We ran ωB97M-V//ωB97X-D3(BJ) on the gas-phase dissociation ZnMePh⁺ → ZnPh + CH3⁺ (remark: not checked against measurements) and found that its dissociation energy at 0 K is 4.32 eV.
We ran ωB97M-V//ωB97X-D3(BJ) on the gas-phase dissociation InH3(NMe3)⁻ (in loosely held pieces) → InH2(NMe3) + H⁻ (remark: not checked against measurements; the ion is at best metastable; a dipole-bound anion wouldn't show in this basis) and found that its dissociation energy at 0 K is 2.21 eV.
We ran ωB97M-V//ωB97X-D3(BJ) on the gas-phase dissociation Zr(NMe2)(OH)⁺ → Zr(NMe2) + OH⁺ (remark: not checked against measurements; a ground state's spin is unsure) and found that its dissociation energy at 0 K is 12.75 eV.
We ran ωB97M-V//ωB97X-D3(BJ) on the gas-phase dissociation CoCp(PH3)⁺ → Co(PH3)⁺ + Cp (remark: not checked against measurements) and found that its dissociation energy at 0 K is 3.28 eV.